According to DFT (r2SCAN), amorphous Ir22Ni67Ta11 alloy (remark: a learned potential made the glass; some cells are partly ordered; this method failed its lab check) has a thermal conductivity (electronic + lattice) at 300 K of 7.63 W/(m K), an electronic contribution to the thermal conductivity at 300 K of 7.01 W/(m K) and a phononic thermal conductivity k_ph at 300 K of 0.61 W/(m K).

At the DFT (r2SCAN) level, amorphous Cu42Hf58 alloy (remark: a learned potential made the glass; this method failed its lab check) shows a thermal conductivity (electronic + lattice) at 300 K of 4.38 W/(m K), an electronic contribution to the thermal conductivity at 300 K of 3.94 W/(m K) and a phononic thermal conductivity k_ph at 300 K of 0.44 W/(m K).

At the DFT (r2SCAN) level, amorphous Au31Ni44P25 alloy (remark: a learned potential made the glass; the alloy has partly unmixed; this method failed its lab check) shows a thermal conductivity (electronic + lattice) at 300 K of 5.12 W/(m K), an electronic contribution to the thermal conductivity at 300 K of 4.73 W/(m K) and a phononic thermal conductivity k_ph at 300 K of 0.39 W/(m K).

According to DFT (r2SCAN), amorphous Si16Ta14Zr70 alloy (remark: a learned potential made the glass; this method failed its lab check) has a thermal conductivity (electronic + lattice) at 300 K of 4.82 W/(m K), an electronic contribution to the thermal conductivity at 300 K of 4.32 W/(m K) and a phononic thermal conductivity k_ph at 300 K of 0.50 W/(m K).

At the DFT (r2SCAN) level, amorphous Hf19Ni54Ti27 alloy (remark: a learned potential made the glass; this method failed its lab check) shows a thermal conductivity (electronic + lattice) at 300 K of 4.30 W/(m K), an electronic contribution to the thermal conductivity at 300 K of 3.70 W/(m K) and a phononic thermal conductivity k_ph at 300 K of 0.60 W/(m K).

At the DFT (r2SCAN) level, amorphous Al5W28Zr67 alloy (remark: a learned potential made the glass; some cells are partly ordered; this method failed its lab check) shows a thermal conductivity (electronic + lattice) at 300 K of 5.57 W/(m K), an electronic contribution to the thermal conductivity at 300 K of 5.03 W/(m K) and a phononic thermal conductivity k_ph at 300 K of 0.54 W/(m K).

At the DFT (r2SCAN) level, amorphous W79Ta21 (remark: a learned potential made the glass; some cells are partly ordered; this method failed its lab check) shows a thermal conductivity (electronic + lattice) at 300 K of 5.84 W/(m K), an electronic contribution to the thermal conductivity at 300 K of 5.22 W/(m K) and a phononic thermal conductivity k_ph at 300 K of 0.62 W/(m K).

At the DFT (r2SCAN) level, amorphous Ni64Zr19Ti17 (remark: a learned potential made the glass; some cells are partly ordered; this method failed its lab check) shows a thermal conductivity (electronic + lattice) at 300 K of 5.08 W/(m K), an electronic contribution to the thermal conductivity at 300 K of 4.33 W/(m K) and a phononic thermal conductivity k_ph at 300 K of 0.75 W/(m K).

At the DFT (r2SCAN) level, amorphous Zr66Si34 (remark: a learned potential made the glass; this method failed its lab check) shows a thermal conductivity (electronic + lattice) at 300 K of 4.18 W/(m K), an electronic contribution to the thermal conductivity at 300 K of 3.67 W/(m K) and a phononic thermal conductivity k_ph at 300 K of 0.50 W/(m K).

At the DFT (r2SCAN) level, amorphous Cu31Si16Zn26Zr27 alloy (remark: a learned potential made the glass; some cells are partly ordered; this method failed its lab check) shows a thermal conductivity (electronic + lattice) at 300 K of 4.20 W/(m K), an electronic contribution to the thermal conductivity at 300 K of 3.62 W/(m K) and a phononic thermal conductivity k_ph at 300 K of 0.58 W/(m K).

At the DFT (r2SCAN) level, amorphous Si39Zr61 alloy (remark: a learned potential made the glass; this method failed its lab check) shows a thermal conductivity (electronic + lattice) at 300 K of 3.92 W/(m K), an electronic contribution to the thermal conductivity at 300 K of 3.41 W/(m K) and a phononic thermal conductivity k_ph at 300 K of 0.50 W/(m K).

According to DFT (r2SCAN), amorphous Al45Ca55 alloy (remark: a learned potential made the glass; this method failed its lab check) has a thermal conductivity (electronic + lattice) at 300 K of 3.35 W/(m K), an electronic contribution to the thermal conductivity at 300 K of 2.90 W/(m K) and a phononic thermal conductivity k_ph at 300 K of 0.45 W/(m K).

At the DFT (r2SCAN) level, amorphous Al30Ta6Ti39W25 alloy (remark: a learned potential made the glass; some cells are partly ordered; this method failed its lab check) shows a thermal conductivity (electronic + lattice) at 300 K of 4.40 W/(m K), an electronic contribution to the thermal conductivity at 300 K of 3.89 W/(m K) and a phononic thermal conductivity k_ph at 300 K of 0.51 W/(m K).

At the DFT (r2SCAN) level, amorphous Mo77Si23 alloy (remark: a learned potential made the glass; this method failed its lab check) shows a thermal conductivity (electronic + lattice) at 300 K of 6.04 W/(m K), an electronic contribution to the thermal conductivity at 300 K of 5.33 W/(m K) and a phononic thermal conductivity k_ph at 300 K of 0.71 W/(m K).

According to DFT (r2SCAN), amorphous Zr76Ni24 (remark: a learned potential made the glass; this method failed its lab check) has a thermal conductivity (electronic + lattice) at 300 K of 5.39 W/(m K), an electronic contribution to the thermal conductivity at 300 K of 4.79 W/(m K) and a phononic thermal conductivity k_ph at 300 K of 0.60 W/(m K).

At the DFT (r2SCAN) level, amorphous B28Mo72 alloy (remark: a learned potential made the glass; this method failed its lab check) shows a thermal conductivity (electronic + lattice) at 300 K of 5.99 W/(m K), an electronic contribution to the thermal conductivity at 300 K of 5.27 W/(m K) and a phononic thermal conductivity k_ph at 300 K of 0.73 W/(m K).